compound	space group	system	theory	remark	result
m-hafnium oxide	-	vacancy-Si pair (V_{O}–Si_{Hf}), lowest-energy configuration for each charge state	HSE06	not checked against measurements	(0/-) charge transition level above the VBM 4.52 eV; pressure dependence of the (0/-1) level above EV, d(ET − EV)/dP 5 meV/GPa; rate of change with pressure of EC − ET for the (0/-1) level -5 meV/GPa
3R-MoS2	R3m	interstitial Ni	HSE06	a lower state may be missing; less sure for a partly filled d or f shell; this method missed its lab check	(+/0) charge transition level above the VBM 0.52 eV; (+/0) charge transition level below the CBM 0.82 eV
Au adatom defect in free-standing monolayer MoSe2 (2H phase)	-	-	rev-vdW-DF2	such values missed their lab check	(+/0) charge transition level above the VBM 0.04 eV; (+/0) charge transition level below the CBM 1.45 eV; vacuum-referenced (+1/0) charge transition level -5.49 eV; (0/-) charge transition level above the VBM 1.15 eV; (0/-) charge transition level below the CBM 0.34 eV; vacuum-referenced (0/-1) charge transition level -4.38 eV
GeSi3	P-4m2	Li on Ge's site, an ordered alloy	HSE06	this method missed its lab check	(+/0) charge transition level above the VBM 0.17 eV; (+/0) charge transition level below the CBM 0.75 eV
Rh_W defect in a free-standing 2H-WSe2 monolayer	-	-	dielectric-dependent range-separated hybrid r2SCAN	such values missed their lab check	(2+/+) charge transition level above the VBM -0.02 eV; (2+/+) charge transition level below the CBM 2.60 eV; vacuum-referenced (+2/+1) charge transition level -5.79 eV; (+/0) charge transition level above the VBM 0.85 eV; (+/0) charge transition level below the CBM 1.73 eV; vacuum-referenced (+1/0) charge transition level -4.92 eV
HfZrO4 (HZO)	P21, No. 4	Ge incorporated on the Zr sublattice, ordered phase of the alloy	r2SCAN with HSE06 band edges	the host's gap may be too narrow; the carriers probably lie mostly on the host's atoms	(0/2-) charge transition level above the VBM 3.78 eV; (0/2-) charge transition level below the CBM 1.93 eV
wurtzite InN	P63mc	Hf on In's site	r2SCAN with HSE06 band edges + a hydrogenic model with r2SCAN's band mass	an unsure finite-size correction; spin-orbit coupling matters here, and is left out; less sure for a partly filled d or f shell; this method missed its lab check	(+/0) charge transition level above the VBM 0.67 eV; (+/0) charge transition level below the CBM 0.01 eV
4H-SiC	P63mc	K on C's site, on the 2b site with 4 Si neighbours at a mean 1.88 Å	HSE06	a lower state may be missing; an unsure finite-size correction; the host's gap may be too narrow	(5+/4+) charge transition level above the VBM 0.54 eV; (5+/4+) charge transition level below the CBM 2.59 eV
beta-silicon nitride	-	H incorporated on the N sublattice, at the 2c position, 3 × Si at ⟨d⟩ = 1.73 Å	DD-RSH-CAM	a charge may not be stable; the carriers may be the host's own	(3-/4-) charge transition level above the VBM 6.81 eV; (3-/4-) charge transition level below the CBM 0.08 eV
cubic yttrium oxide	-	interstitial Ru atom	DD-RSH-CAM	a lower state may be missing; less sure for a partly filled d or f shell; an unsure finite-size correction; a charge may not be stable; the carriers may be the host's own; the host's gap may be too wide; this method missed its lab check	(6+/5+) charge transition level above the VBM 0.75 eV; (6+/5+) charge transition level below the CBM 6.33 eV
indium vacancy in free-standing single-layer InSe	-	-	HSE06	one charge is never the lowest in HSE06 (negative U); such values missed their lab check	(+/0) charge transition level above the VBM 1.02 eV; (+/0) charge transition level below the CBM 1.24 eV; vacuum-referenced (+1/0) charge transition level -5.41 eV; (0/-) charge transition level above the VBM 0.78 eV; (0/-) charge transition level below the CBM 1.49 eV; vacuum-referenced (0/-1) charge transition level -5.66 eV
2H-aluminum nitride	-	B incorporated on the N sublattice	HSE06	the host's gap may be too narrow	(-/2-) charge transition level above the VBM 3.60 eV; (-/2-) charge transition level below the CBM 2.00 eV
zinc-blende InP	F-43m	Cu on In's site, in its lowest form at each charge	DD-r2SCAN	-	(-/2-) charge transition level above the VBM 0.74 eV; pressure dependence of the (-1/-2) level above EV, d(ET − EV)/dP 4 meV/GPa; rate of change with pressure of EC − ET for the (-1/-2) level 84 meV/GPa
Pb2ZrTiO6 (PZT 50/50)	R3m, No. 160	H incorporated on the O sublattice, at the 9b lattice site, whose 1 titanium and 1 zirconium neighbours lie at a mean distance of 2.05 Å	DD-RSH-CAM	this method missed its lab check	(+/0) charge transition level above the VBM 3.10 eV; (+/0) charge transition level below the CBM 1.29 eV
cubic aluminum arsenide	-	Ca incorporated on the Al sublattice	DD-RSH-CAM	a charge may not be stable; this method missed its lab check	(+/0) charge transition level above the VBM 0.33 eV; (+/0) charge transition level below the CBM 1.91 eV; (0/-) charge transition level above the VBM 0.57 eV; (0/-) charge transition level below the CBM 1.66 eV
sinoite (disilicon dinitride oxide)	-	Pd incorporated on the Si sublattice	r2SCAN with HSE06 band edges	less sure for a partly filled d or f shell; a charge may not be stable; the carriers may be the host's own; the host's gap may be too narrow	(2+/+) charge transition level above the VBM 0.03 eV; (2+/+) charge transition level below the CBM 6.59 eV